First-principles data

When a complex of H at an interstitial site and a Si atom occupying an Al lattice site (H_i–Si_Al) in α-aluminium oxide (space group R-3c) (net spin 1 μB at charge -1 and 0 μB at charge -2, in a metastable form at charge -1) is calculated with DD-r2SCAN (remark: it has rearranged away from the named sites; such values missed their lab check), the PL band width W(0 K) for hole capture by the -2 state is 0.90 eV.
When an O atom (bonded to 1 In, 1 Ga and 2 Zn; to 1 In, 1 Ga and 1 Zn without the defect; 2.80 Å from the defect) at interstitial H (charge +1; as a hydroxyl; nearest metals Zn at 2.4 Å, Zn at 2.4 Å, Zn at 2.5 Å, In at 2.7 Å and Zn at 2.8 Å) in amorphous InGaZnO_x (In/Ga/Zn molar ratio 1/1/2) is calculated with HSE06 on r2SCAN geometries (remark: such values missed their lab check; a learned potential made the glass; includes a lasting rearrangement of the glass), the ¹⁷O quadrupolar coupling constant C_Q is 2.14 MHz.
We ran HISS on C on S's site in 2H-WS2 (space group P63/mmc) (net spin 0 μB at charge 0 and 1 μB at charge -1) (remark: such barriers missed their lab check, and real ones can be far lower) and found that its activation barrier for capture of an electron at charge 0, Marcus model is 2.35 eV, its height of the crossing point above the initial-state minimum in the configuration coordinate diagram, hole capture at q = -1 is 0.36 eV and its Marcus barrier for valence-band hole capture by the -1 charge state is 0.21 eV.
When Hf-doped α-Ga2O3 (R-3c) with 3.12% of the Ga sites substituted (1.3×10²¹ cm⁻³) (periodic array of neutral dopants, at the undoped r2SCAN lattice, no spin-orbit coupling) is calculated with TASK on r2SCAN geometries (remark: not checked against measurements), the no. of mobile electrons per dopant atom is 1.
We ran r²SCAN on vacancy-mediated Sn diffusion in RuSi (ruthenium monosilicide) (space group Pm-3m) (starting from Sn on Ru's site and a vacancy of Ru, whose lowest pair has Sn moved to Si's site) and found that its Bader charge on Sn at the saddle point is 0.54 e, its Sn magnetic moment at the saddle point is 0 μ_B, its V_rel (saddle point) is 15.5 Å3, its closest Sn-Si contact in the saddle-point configuration is 2.66 angstrom and its closest Sn-Ru contact in the saddle-point configuration is 2.66 angstrom.
We ran transition-state theory on r2SCAN+rVV10 on a single Ni adatom on 1.5% biaxially tensile-strained Ru(0001) (remark: not checked against measurements) and found that its rate constant k_hop(25 °C) per path, easiest direction is 2.8e+07 s⁻¹, its rate constant k_hop(100 °C) per path, easiest direction is 3e+08 s⁻¹, its rate constant k_hop(250 °C) per path, easiest direction is 4.5e+09 s⁻¹ and its rate constant k_hop(400 °C) per path, easiest direction is 2e+10 s⁻¹.
When the ligand-exchange pathway from HfHI3 + AlH3 to HfH2I2 + AlH2I in the gas phase is calculated with collision-limit rate theory on ωB97M-V//ωB97X-D3(BJ) (remark: not checked against measurements; no saddle was found, and the real rate may be far lower; the pair may be trapped as a complex), the upper limit to log10 of the reaction efficiency k/k_coll at 100 °C (high-pressure limit) is -4.8, the upper limit to log10 of the reaction efficiency k/k_coll at 200 °C (high-pressure limit) is -3.5, the upper limit to log10 of the reaction efficiency k/k_coll at 300 °C (high-pressure limit) is -2.6 and the upper limit to log10 of the reaction efficiency k/k_coll at 400 °C (high-pressure limit) is -1.9.
We ran ωB97M-V//ωB97X-D3(BJ) on the gas-phase oxidative-addition pathway from RhCl(CO)2 + H2S to RhH(SH)Cl(CO)2 and found that its κ_Eckart (highest TS, 100 °C) is 1, its κ_Eckart (highest TS, 200 °C) is 1, its κ_Eckart (highest TS, 300 °C) is 1 and its κ_Eckart (highest TS, 400 °C) is 1.
When the reaction C2H5* → C2H4* + H* on Si-terminated Mo5Si3(110) is calculated with harmonic transition-state theory on optB88-vdW//rev-vdW-DF2 (remark: the same calculation in rev-vdW-DF2 missed its lab check on barriers), the log10 of the forward rate constant in s⁻¹ at 200 °C is 0.7, the log10 of the forward rate constant in s⁻¹ at 300 °C is 2.8, the log10 of the forward rate constant in s⁻¹ at 400 °C is 4.2 and the 300 °C reverse rate constant per site at unit coverages, log10(k/s⁻¹) is -0.4.
When Ru2Al3 (space group I4/mmm) is calculated with r²SCAN (remark: not checked against measurements), the bulk Sharvin conductance per unit area in the [1-10] direction at 300 K is 0.514 ×10¹⁵ S/m².
When an ordered monolayer of the carboxylic acid C8H8O2 (R-COOH → RCOO* + ½ H2, R = benzyl) on clean Al(111) (3.63 molecules per nm², 1 per cell) is calculated with rev-vdW-DF2, the average number of bonds between adsorbate and surface, Nb is 2 per molecule and the average O–Al bond length (molecule–surface) is 1.92 angstrom.
When a Pd atom occupying a Ba lattice site (Pd_Ba) in tetragonal barium titanium oxide (space group P4mm) is calculated with G₀W₀@r2SCAN + r2SCAN relaxation energies (remark: the perfect host is probably unstable at 0 K; less sure for a partly filled d or f shell; a charge may not be stable; the host's gap is unsure; a doubtful quasiparticle; not converged with the cell's size; not checked against measurements), the (-2/-1) defect level above the top of the valence band is 3.28 eV.
We ran binary-encounter-Bethe (BEB) theory on Hartree-Fock orbitals with an ωB97M-V threshold on gaseous CH2Br2 (name: dibromomethane) (remark: this method missed its lab check) and found that its maximum total electron-impact ionization cross section is 10.4 Å².
When Ru on Ta's site in amorphous Ta50N32O18 (mean over sites) is calculated with r²SCAN (remark: not checked against measurements; a learned potential made the glass; the electronic state varies in some hops; some hops differ from the host atom's; sites were chosen for an easy hop of the host's atom), the relative activation energy for vacancy hopping vs Ta (barrier difference less binding) is 0.80 eV.
We ran TASK on interstitial H near the interface of SiO2 on the polar faces of Al0.25Ga0.75N (2.6 Å into the Al0.25Ga0.75N from interface 2, the N face, (000-1), of Al0.25Ga0.75N against SiO2, bonded to 1 N at charge +1, bonded to 3 Al at charge -1) (remark: one site in one model; the H stays a proton, with its electrons on the stack's own atoms; its depth differs with its charge; the same calculation in HSE06 missed its lab check) and found that its spacing of the (q/q−1) and (q+1/q) charge transition levels, U_eff = ε(q/q−1) − ε(q+1/q), at q = 0 is -1.69 eV.
When a complex of antisite Si on the N sublattice and a Mg atom occupying a Si lattice site (Si_N–Mg_Si) in beta-silicon nitride (space group P63/m) (on the N site with 3 Si neighbours at a mean 1.74 Å, net spin 1 μB at charge -2 and 0 μB at charge -3) is calculated with HISS (remark: the pair isn't bound at some charges; such values missed their lab check), the vertical emission energy for radiative capture of an electron by the defect in charge state -2 is 0.56 eV, the optical ionization energy (vertical) for electron detrapping from charge -3 is 2.98 eV, the vertical emission energy for radiative hole capture at charge state -3 is 3.65 eV and the vertical photoionization energy for hole emission from charge state -2 is 6.07 eV.